Calculated properties

[DFT-HSE06] Ag₆Zn (C2/m, monoclinic): density of states within about 0.2 eV of the Fermi level = 0.248 states/eV per atom
[MS2] MoGe2 (Fddd), on the lattice of TiGe2: density of states within about 0.2 eV of the Fermi level = 0.280 states/eV per atom
[SCAN] LuCo2Ge2 (I4/mmm), +3% uniaxial strain along [001], other dimensions held: density of states within about 0.2 eV of the Fermi level = 0.378 states/eV per atom
[DFT (LDA)] Ga3AlP2Sb2 (P3m1): density of states within about 0.2 eV of the Fermi level = 0.064 states/eV per atom
[vdW-DF] LaIr2Al2 (I4/mmm), on the lattice of LaIr2Ga2: density of states within about 0.2 eV of the Fermi level = 0.514 states/eV per atom
[vdW-DF] HfMnAu4 (P4/mmm): density of states within about 0.2 eV of the Fermi level = 0.425 states/eV per atom, spin polarisation near the Fermi level = 9.89 %, largest spin moment on one atom = 4.116 μB
[DFT-HSE06] Mg₂BC₂ (I4/mmm, tetragonal): density of states within about 0.2 eV of the Fermi level = 0.162 states/eV per atom
[DFT-HSE06] Co₄ZrTaSi₄ (Cmmm, orthorhombic), +1.6% biaxial strain in the (001) plane: density of states within about 0.2 eV of the Fermi level = 0.298 states/eV per atom, energy relative to the unstrained cell = 9.726 meV/atom, mean in-plane stress, positive in tension = 7.436 GPa
[DFT-r2SCAN] CaRhAs (P-6m2): density of states within about 0.2 eV of the Fermi level = 0.712 states/eV per atom, mean Fermi velocity = 4.709 10⁵ m/s, Drude plasma energy (mean over directions) = 5.681 eV, Drude plasma energy (in the basal plane) = 6.695 eV, Drude plasma energy (along c) = 2.679 eV, resistivity times mean free path, ρλ (mean over directions) = 10.18 10⁻¹⁶ Ω m²
[DFT-r2SCAN] ScIn₂ (P6/mmm, hexagonal): density of states within about 0.2 eV of the Fermi level = 0.447 states/eV per atom, mean Fermi velocity = 5.215 10⁵ m/s, Drude plasma energy (mean over directions) = 4.383 eV, Drude plasma energy (in the basal plane) = 3.845 eV, Drude plasma energy (along c) = 5.297 eV, resistivity times mean free path, ρλ (mean over directions) = 17.27 10⁻¹⁶ Ω m²
[DFT-HSE06] Al₄N₂PSb (Cm, monoclinic): density of states within about 0.2 eV of the Fermi level = 0.163 states/eV per atom
[DFT-PBEsol] ordered Sn₀.₂Ge₀.₈ (R3m, rhombohedral), at 6 GPa (remark: doubtful: the average over energy may be far from the value at the Fermi level itself, and can even change the other way): density of states within about 0.2 eV of the Fermi level = 0.060 states/eV per atom